gaseous RuMeCl3⁻, doublet, anion of: trichloro(methyl)ruthenium
functional: PBE0-D3(BJ)//ωB97X-D3(BJ)
remark: a ground state's spin is unsure
electronic energy of the quartet relative to the doublet: -0.03 eV

gaseous Ru(CO)(CNMe)⁺, doublet, cation of: carbonyl(methyl isocyanide)ruthenium
functional: B2GP-PLYP-D3(BJ)//ωB97X-D3(BJ)
electronic energy of the quartet relative to the doublet: 0.27 eV

gaseous MoOCl(NEt2)⁻, doublet, anion of: chloro(diethylamido)oxomolybdenum
functional: ωB97M-V//ωB97X-D3(BJ)
electronic energy of the quartet relative to the doublet: 0.24 eV

gaseous W(CO)(N2)⁻, doublet, anion of: carbonyl(dinitrogen)tungsten
functional: B2GP-PLYP-D3(BJ)//ωB97X-D3(BJ)
electronic energy of the quartet relative to the doublet: 0.72 eV

gaseous IrF2Cl⁻, doublet, anion of: chlorodifluoroiridium
functional: B2GP-PLYP-D3(BJ)//ωB97X-D3(BJ)
remark: a ground state's spin is unsure
electronic energy of the quartet relative to the doublet: 0.04 eV

gaseous Os(OH)2⁺, doublet, cation of: dihydroxoosmium
functional: PBE0-D3(BJ)//ωB97X-D3(BJ)
remark: a ground state's spin is unsure
electronic energy of the quartet relative to the doublet: -0.02 eV

gaseous Ru(CO)⁻, doublet, anion of: carbonylruthenium
functional: r2SCAN-D4//ωB97X-D3(BJ)
electronic energy of the quartet relative to the doublet: 0.49 eV

gaseous OsBr4⁺, doublet, cation of: osmium tetrabromide
functional: r2SCAN-D4//ωB97X-D3(BJ)
electronic energy of the quartet relative to the doublet: 0.15 eV

gaseous RuCpH⁻, doublet, anion of: (cyclopentadienyl)hydridoruthenium
functional: r2SCAN-D4//ωB97X-D3(BJ)
remark: a ground state's spin is unsure
electronic energy of the quartet relative to the doublet: 0.04 eV

gaseous Re(O)H⁺, doublet, cation of: hydridooxorhenium
functional: B2GP-PLYP-D3(BJ)//ωB97X-D3(BJ)
remark: a ground state's spin is unsure
electronic energy of the quartet relative to the doublet: 0.42 eV

gaseous Zr(OMe), name: methoxozirconium
functional: PBE0-D3(BJ)//ωB97X-D3(BJ)
electronic energy of the quartet relative to the doublet: 0.07 eV

gaseous RuO3⁻, doublet, anion of: ruthenium trioxide
functional: ωB97M-V//ωB97X-D3(BJ)
electronic energy of the quartet relative to the doublet: 0.43 eV